Computed values

Task: estimate the PBE+D3(BJ) result for the (010) surface of CuAu (space group C2/m) (film thickness 13.7 Å) (remark: doubtful: it includes the strain energy of another functional's geometry).
Answer: surface energy 1.79 J/m2

Q: What does PET-OMAD-S (machine-learned potential) give for the (0001) surface of Ni3Sn-type Ti₃In (film thickness 7.1 Å)?
A: The surface energy is 1.75 J/m2.

Q: What does PET-OMat-S (machine-learned potential) give for the (001) surface of Ni₃Sn₂ (space group Pnma) (film thickness 12.3 Å)?
A: The surface energy is 1.18 J/m2.

Task: estimate the GGA-PBE result for the (111) surface of Ca2Si (space group Fm-3m) (8.3 Å film) (remark: doubtful: it includes the strain energy of another functional's geometry).
Answer: surface energy 0.50 J/m2

Q: What does MACE-MPA-0 (machine-learned potential) give for the (101̄0) surface of PdNiSi (space group P6̄2m) (film thickness 5.3 Å)?
A: The surface energy is 1.65 J/m2.

Q: What does GGA-PBE give for the (001) surface of tetragonal WSi2 (space group I4/mmm) (3.9 Å film) (remark: doubtful: it includes the strain energy of another functional's geometry)?
A: The surface energy is 2.39 J/m2.

Task: estimate the DFT-LDA result for the (001) surface of PbWS4 (space group I41/a) (3.9 Å film) (remark: doubtful: it includes the strain energy of another functional's geometry).
Answer: surface energy 0.32 J/m2

Task: estimate the SevenNet-l3i5 (machine-learned potential) result for the (111) surface of vacancy-ordered double perovskite rubidium hexachlorotellurate (film thickness 6.1 Å).
Answer: surface energy 0.03 J/m2

Task: estimate the r²SCAN result for the (001) surface of Ni₃Al₄ (space group C2/m) (film thickness 13.7 Å) (remark: doubtful: it includes the strain energy of another functional's geometry).
Answer: surface energy 1.55 J/m2

Task: estimate the r²SCAN result for the (001) surface of PbSeO3 (space group P21/m) (6.4 Å film).
Answer: surface energy 0.16 J/m2

Q: What does r²SCAN give for the (101̄0) surface of ordered In₀.₅Al₀.₅As (space group P3̄m1) (film thickness 10.0 Å)?
A: The surface energy is 0.64 J/m2.

Q: What does GGA-PBE give for the (001) surface of rutile VO2 (space group P42/mnm) (5.7 Å film)?
A: The surface energy is 0.95 J/m2.

Task: estimate the GGA-PBE result for the (010) surface of tantalum pentoxide (space group Cmmm) (film thickness 19.7 Å).
Answer: surface energy 0.59 J/m2

Task: estimate the GGA-PBEsol result for the (11-20) surface of InGaAsSb (space group P3m1) (8.5 Å film) (remark: doubtful: it includes the strain energy of another functional's geometry).
Answer: surface energy 0.32 J/m2

Task: estimate the EAM (force field) result for the (110) surface of TiCo (space group Pm3̄m) (film thickness 10.4 Å).
Answer: surface energy 1.70 J/m2

Task: estimate the optB88-vdW result for the (010) surface of GeSi2N4 (space group P21/m) (5.9 Å film) (remark: doubtful: it includes the strain energy of another functional's geometry).
Answer: surface energy 2.61 J/m2

Q: What does GGA-PBE give for the (100) surface of rutile hafnium oxide (film thickness 9.6 Å) (remark: doubtful: it includes the strain energy of another functional's geometry)?
A: The surface energy is 1.26 J/m2.

Q: What does WC give for the (010) surface of Sc₂TiSiO₇ (space group Cm) (film thickness 8.6 Å) (remark: doubtful: it includes the strain energy of another functional's geometry)?
A: The surface energy is 1.36 J/m2.

Q: What does GGA-PBEsol give for the (110) surface of rock salt cesium chloride (film thickness 14.6 Å)?
A: The surface energy is 0.20 J/m2.

Task: estimate the GGA-PBEsol result for the (112̄0) surface of CoFe (space group R3̄m) (film thickness 7.5 Å).
Answer: surface energy 2.75 J/m2

Task: estimate the PET-OMat-S (machine-learned potential) result for the (010) surface of Ga2Al3P2As3 (space group Cm) (4.0 Å film).
Answer: surface energy 0.57 J/m2

Task: estimate the GGA-PBEsol result for the (112̄0) surface of HfMoN₂ (space group P6̄m2) (film thickness 3.6 Å) (remark: doubtful: it includes the strain energy of another functional's geometry).
Answer: surface energy 1.70 J/m2

Task: estimate the MACE-MPA-0 (machine-learned potential) result for the (100) surface of PdNiGe2 (space group Pmn21) (3.5 Å film).
Answer: surface energy 0.95 J/m2

Task: estimate the GGA-PBE result for the (100) surface of LaNi₂Si₂ (space group I4/mmm) (film thickness 4.1 Å) (remark: doubtful: it includes the strain energy of another functional's geometry).
Answer: surface energy 1.46 J/m2

Q: What does GGA-PBEsol give for the (110) surface of chalcopyrite copper indium telluride (film thickness 6.5 Å)?
A: The surface energy is 0.35 J/m2.

Q: What does SevenNet-l3i5 (machine-learned potential) give for the (110) surface of Mo₂CoNi (space group Pmmm) (film thickness 4.3 Å)?
A: The surface energy is 1.72 J/m2.

Task: estimate the GGA-PBEsol result for the (112̄0) surface of TaWMo (space group P3m1) (film thickness 6.8 Å) (remark: doubtful: it includes the strain energy of another functional's geometry).
Answer: surface energy 3.33 J/m2

Task: estimate the DFT-LDA result for the (0001) surface of hexagonal vanadium disilicide (film thickness 12.6 Å) (remark: doubtful: it includes the strain energy of another functional's geometry).
Answer: surface energy 2.50 J/m2

Task: estimate the GGA-PBEsol result for the (010) surface of CeLaAl2Si2 (space group Imm2) (4.3 Å film) (remark: doubtful: it includes the strain energy of another functional's geometry).
Answer: surface energy 1.31 J/m2

Q: What does PET-OMat-S (machine-learned potential) give for the (311) surface of molybdenum (film thickness 4.7 Å)?
A: The surface energy is 2.88 J/m2.
In experiments on Mo (Im-3m), the mean surface energy is 1.96 J/m² (solid-vapor, at the melting point).

Q: What does PET-OMAD-S (machine-learned potential) give for the (112̄0) surface of Ti₄HgPbC₂ (space group P6̄m2) (film thickness 4.7 Å)?
A: The surface energy is 2.09 J/m2.

Task: estimate the r2SCAN+D4 result for the (100) surface of Zn₂CdO₃ (space group Cmc2₁) (film thickness 10.2 Å) (remark: doubtful: it includes the strain energy of another functional's geometry).
Answer: surface energy 1.18 J/m2